DFT results

compound  space group  system  method  remark  result
Pd2Au2AgCu2  C2/m  neutral Au vacancy, 28-atom cell, from the pure elements  r²SCAN  -  E_f 1.3 eV
RuCu₆Ni₂  Immm  -  HSE  -  net spin moment 0.4 μB per atom
(100) LaRu₂GeSi surface  I4mm  4.2 Å slab  PET-MAD-S 1.6 (machine-learned potential)  -  surface energy 1.9 J/m2
Li₂MnTeO₆  C2  -  PBEsol+DMFT  -  largest screened d-shell local moment in the paramagnetic phase 2.946 μ_B; max. instantaneous d moment 3.151 μ_B
MgHgSe2  Pna21  Ga substituting for Mg, 1 in 8  GGA-PBEsol  -  calculated widest DOS gap near the Fermi level E_F 0.589 eV; calculated energy of the lowest unoccupied state relative to the highest occupied state 0.000 eV
(110) ZrTi₂V₂N₅ surface  I4/mmm  4.2 Å slab  HSE  doubtful: it includes the strain energy of another functional's geometry  surface energy 1.2 J/m2
(010) Bi₅Sb₇ surface  Cm  19.9 Å slab  BEEF-vdW  -  E_vac − E_CBM 4.3 eV
TlOCl  Pmmn  two-dimensional (2D) nanosheet, 3 monolayers  HSE06+D3  -  ionization potential (IP) 8.4 eV